First-principles data

r²SCAN run on Al4Co5Re in P4/mmm, no. 123 finished: modulus of elasticity in shear = 125 GPa, Young's modulus of elasticity = 307 GPa
r²SCAN run on Mn3Ni in P63/mmc, no. 194 finished: modulus of elasticity in shear = 65 GPa, Young's modulus of elasticity = 163 GPa
r²SCAN+rVV10 run on Cu2GeSTe2 in Cc, no. 9 finished: modulus of elasticity in shear = 29 GPa, Young's modulus of elasticity = 75 GPa
r²SCAN run on MnO4Pt in P21/c, no. 14 finished: modulus of elasticity in shear = 120 GPa, Young's modulus of elasticity = 308 GPa
r²SCAN run on Ag2Al13 in P-1, no. 2 finished: modulus of elasticity in shear = 36 GPa, Young's modulus of elasticity = 95 GPa
r²SCAN+rVV10 run on LaBi3S6 in P21/m finished: modulus of elasticity in shear = 20 GPa, Young's modulus of elasticity = 53 GPa
r²SCAN run on DyRhSi in Pnma finished: modulus of elasticity in shear = 65 GPa, Young's modulus of elasticity = 168 GPa
r²SCAN+rVV10 run on C4H6O5N6 in P21, no. 4 finished: modulus of elasticity in shear = 7 GPa, Young's modulus of elasticity = 19 GPa